Simulation summary

When Rb2AgSb (rubidium silver antimonide) (space group Cmcm) is calculated with PBEsol (remark: doubtful), the ε(0) is 11.6.

We ran r²SCAN on LaSbO4 (space group I41/a) and found that its ε(0) is 18.1.

When GaWO4F (space group P4/nmm) is calculated with PBEsol, the ε(0) is 8.6.

We ran PBEsol on LaYMo2N6 (lanthanum yttrium molybdenum nitride) (space group Pm) (-2.4% uniaxial strain along [001]) (remark: doubtful) and found that its ε(0) is 26.9.

When CsSrSb (cesium strontium antimonide) (space group P4/nmm) is calculated with PBEsol, the ε(0) is 12.7.

We ran PBEsol on KYO2 (potassium yttrium oxide) (space group P63/mmc) and found that its ε(0) is 13.7.

When CsAg2RhF6 (cesium silver rhodium fluoride) (space group R-3) (+0.8% uniaxial strain along [11-20]) is calculated with PBEsol, the ε(0) is 7.1.

When SnSe2 (space group Fdd2) is calculated with PBEsol (remark: doubtful), the ε(0) is 15.3. In the lab, SnSe2 (P-3m1) shows a static permittivity of 10 (along c, infrared reflectivity).

When SrMgC2O6 (space group R-3) (+2% biaxial strain in the (0001) plane, other dimensions held) is calculated with r2SCAN+D3(BJ), the ε(0) is 9.0.

When YLu5WO12 (yttrium lutetium tungsten oxide) (space group P1) is calculated with PBEsol, the ε(0) is 24.1.

When Lu2Se3 (lutetium selenide) (space group P-3m1) is calculated with r²SCAN, the ε(0) is 12.8.

We ran r2SCAN+D3(BJ) on Bi3SbS4Te2 (space group Pm) (remark: doubtful) and found that its ε(0) is 119.3.

We ran PBEsol on ordered Sr0.25Ca0.75S (space group P4/mmm) (+1.5% uniaxial strain along [110]) and found that its ε(0) is 12.7.

We ran PBEsol on CaWO4 (calcium tungsten oxide) (space group P2/c) (+0.8% biaxial strain in the (100) plane) and found that its ε(0) is 14.4. Measurements on unstrained CaWO4 (I41/a) find a static permittivity of 10 (ceramic, microwave frequency).

We ran PBEsol on Cd3Al3Sb2AsSe3 (space group Cm) (remark: doubtful) and found that its ε(0) is 12.2.

We ran PBEsol on Sc2VPO8 (space group I-4m2) and found that its ε(0) is 14.5.

When Al4Ga2Sb5As (space group R3) is calculated with PBEsol (remark: doubtful), the ε(0) is 14.2.

When KTiF5 (potassium titanium fluoride) (space group Immm) is calculated with PBEsol (remark: doubtful: two programs disagree under PBEsol), the ε(0) is 16.0.

We ran r²SCAN on Cs2Li2TiTe4 (cesium lithium titanium telluride) (space group C222) and found that its ε(0) is 8.6.

When NaIrS2 (sodium iridium sulfide) (space group P-3m1) is calculated with PBEsol (remark: doubtful), the ε(0) is 12.3.

When BaTiF6 (barium titanium fluoride) (space group R-3m) (+2.4% uniaxial strain along [11-20]) is calculated with PBEsol, the ε(0) is 13.9.

When La4Se3SCl4 (space group Pm) is calculated with r²SCAN, the ε(0) is 19.3.

When ordered Ba1.5Sr0.5PbS4 (space group C2) (on the lattice of Ba3SrSn2S8) is calculated with PBEsol, the ε(0) is 12.9.

When NaLiZnSnSe4 (space group Pc) is calculated with r²SCAN, the ε(0) is 7.9.